Computed values

Zr2TiZn in P4/mmm | r²SCAN (remark: doubtful: it relaxed to a cell whose proportions differ from the given one's by over 8%) | average DOS within approximately ±0.2 eV of the Fermi level 1.114 states/eV per atom | ⟨vF⟩ 2.759 10⁵ m/s
ZrTe2 in R-3m, +2.4% uniaxial strain along [11-20] | rVV10 | average DOS within approximately ±0.2 eV of the Fermi level 0.282 states/eV per atom | ⟨vF⟩ 4.347 10⁵ m/s | strain energy per atom 3.086 meV atom⁻¹ | uniaxial stress (tension positive) 1.333 GPa
W3VCN in Imm2, +3% biaxial strain in the (010) plane | HSE | average DOS within approximately ±0.2 eV of the Fermi level 0.262 states/eV per atom | strain energy per atom 47.90 meV atom⁻¹ | average of the two in-plane principal stresses (tension taken as positive) 20.59 GPa
Ta2Ru in I4/mmm | HSEsol | average DOS within approximately ±0.2 eV of the Fermi level 0.584 states/eV per atom | ⟨vF⟩ 4.899 10⁵ m/s
PdPbS4 in C2/m | LDA | average DOS within approximately ±0.2 eV of the Fermi level 0.126 states/eV per atom | GH 24.07 GPa | isotropic Young's modulus in the Voigt–Reuss–Hill (VRH) scheme 64.50 GPa | Poisson's ratio (Voigt–Reuss–Hill average) 0.340
MgHfAs2 in R-3m | HSE | average DOS within approximately ±0.2 eV of the Fermi level 0.115 states/eV per atom
SrIrSn in P4/nmm | BEEF-vdW | average DOS within approximately ±0.2 eV of the Fermi level 0.586 states/eV per atom
La2IrAg in P4/mmm | HISS+SOC | average DOS within approximately ±0.2 eV of the Fermi level 0.590 states/eV per atom | ⟨vF⟩ 6.329 10⁵ m/s
ordered Hf0.75Zr0.25 in P-6m2 | HISS+SOC | average DOS within approximately ±0.2 eV of the Fermi level 0.466 states/eV per atom | ⟨vF⟩ 5.451 10⁵ m/s
Zr3MoSi2Ge2 in Pmm2 | r²SCAN | average DOS within approximately ±0.2 eV of the Fermi level 0.526 states/eV per atom
Pt3Cu in P4/mmm, on the lattice of Au3Cu | MGGAC | average DOS within approximately ±0.2 eV of the Fermi level 1.488 states/eV per atom | ⟨vF⟩ 2.927 10⁵ m/s
CdLaY in Cmcm | GGA-PBEsol | average DOS within approximately ±0.2 eV of the Fermi level 0.926 states/eV per atom | GH 23.79 GPa | isotropic Young's modulus in the Voigt–Reuss–Hill (VRH) scheme 60.44 GPa | Poisson's ratio (Voigt–Reuss–Hill average) 0.271 | longitudinal sound velocity vl (polycrystalline) 3.388 km/s | transverse elastic wave velocity in the polycrystal 1.900 km/s